Computed values

With r2SCAN on PBEsol geometries, we obtain for randomly placed Cu atoms on W sites in WC in P-6m2 (11.8 per 100 lattice sites, or 24% of the W sites) an approximate W share of the projected DOS at the Fermi level of 61 %, an approximate C share of the projected DOS at the Fermi level of 22 % and an approximate Cu share of the projected DOS at the Fermi level of 16 %.
Calculations on a random distribution of Cu on the Ni sublattice of AlNi in Pm-3m, #221 (25.0 defects per 100 lattice sites, i.e. 50% of the Ni sublattice) with r2SCAN on PBEsol geometries yield an approximate Ni share of the projected DOS at the Fermi level of 62 %, an approximate Al share of the projected DOS at the Fermi level of 14 % and an approximate Cu share of the projected DOS at the Fermi level of 24 %.
With r2SCAN on PBEsol geometries, we obtain for randomly placed Rh atoms on Ni sites in NiSi in Pnma (12.0 per 100 lattice sites, or 24% of the Ni sites) (remark: a cell changed shape, which a film might not allow) an approximate Ni share of the projected DOS at the Fermi level of 63 %, an approximate Si share of the projected DOS at the Fermi level of 18 % and an approximate Rh share of the projected DOS at the Fermi level of 19 %.
With PBEsol, we obtain for C atoms randomly occupying interstitial sites in CoSi in P2$_1$3, #198 (6.2 defects per 100 lattice sites, initialized ferromagnetically) (remark: the interstitials may not be on their most stable site; a cell changed shape, which a film might not allow; not fully relaxed) an approximate Co share of the projected DOS at the Fermi level of 90 %, an approximate Si share of the projected DOS at the Fermi level of 7 % and an approximate C share of the projected DOS at the Fermi level of 3 %.
With r2SCAN on PBEsol geometries, we obtain for Ni$_{54}$Al$_{36}$C$_{10}$ with an amorphous structure (rapidly cooled from the liquid state) (remark: some light atoms bonded to each other; not fully relaxed; a learned potential made the glass) an approximate Ni contribution to the projected density of states at the Fermi level of 90 %, an approximate Al contribution to the projected density of states at the Fermi level of 6 % and an approximate C contribution to the projected density of states at the Fermi level of 4 %.
With r2SCAN on PBEsol geometries, we obtain for a random distribution of Al on the Y sublattice of YAl$_3$ in P6$_3$/mmc, #194 (6.2 defects per 100 lattice sites, i.e. 25% of the Y sublattice) an approximate Y share of the projected DOS at the Fermi level of 53 % and an approximate Al share of the projected DOS at the Fermi level of 47 %.
With PBEsol, we obtain for randomly placed Mo atoms on Si sites in MoSi2 in I4/mmm (5.8 per 100 lattice sites, or 9% of the Si sites, begun with parallel moments) (remark: run without spin, though such a defect may be magnetic; relaxed without spin) an approximate Mo share of the projected DOS at the Fermi level of 88 % and an approximate Si share of the projected DOS at the Fermi level of 12 %.
Calculations on a random distribution of Ir on the Al sublattice of ScAl$_3$ in Pm-3m, #221 (2.9 defects per 100 lattice sites, i.e. 4% of the Al sublattice) with r2SCAN on PBEsol geometries yield an approximate Sc share of the projected DOS at the Fermi level of 64 %, an approximate Al share of the projected DOS at the Fermi level of 25 % and an approximate Ir share of the projected DOS at the Fermi level of 11 %.
Calculations on a random distribution of I on the Mo sublattice of Mo in Im-3m, #229 (3.0 defects per 100 lattice sites) with r2SCAN on PBEsol geometries yield an approximate Mo share of the projected DOS at the Fermi level of 99 % and an approximate I share of the projected DOS at the Fermi level of 1 %.
Calculations on randomly placed Ru atoms on Ta sites in Ta in Im-3m (12.0 per 100 lattice sites) with r2SCAN on PBEsol geometries yield an approximate Ta share of the projected DOS at the Fermi level of 93 % and an approximate Ru share of the projected DOS at the Fermi level of 7 %.
With r2SCAN on PBEsol geometries, we obtain for a random distribution of Al on the Y sublattice of AlY in Cmcm, #63 (6.2 defects per 100 lattice sites, i.e. 12% of the Y sublattice) (remark: even the perfect host changes shape in PBEsol, so it may not keep this structure; the lattice partly rebuilt itself on relaxing; a cell changed shape, which a film might not allow) an approximate Y share of the projected DOS at the Fermi level of 90 % and an approximate Al share of the projected DOS at the Fermi level of 10 %.